DFT results

Formula, Symmetry, Theory, "Electrons per atom (filled shells, Np 5f)", "Band centre from the valence band top (filled shells, Np 5f) [eV]", "Electrons per atom (filled shells, O 2p)", "Band centre from the valence band top (filled shells, O 2p) [eV]"
Li2InNpO6, "R3, #146", r²SCAN, 3.5, -2.09, 4.7, -2.10